amorphous InGaZnO4 (cooled at 270 K/ps), Zn atom (bonded to 4 O; 3.28 Å from the defect) at interstitial H (charge -1; as H on metal; nearest metals In at 1.8 Å, In at 2.8 Å, Zn at 3.1 Å, Ga at 3.1 Å and Zn at 3.3 Å) / LAK on r²SCAN geometries (remark: such values missed their lab check; a learned potential made the glass; usually not the lowest form at this charge) / C_Q(⁶⁷Zn) 22.2 MHz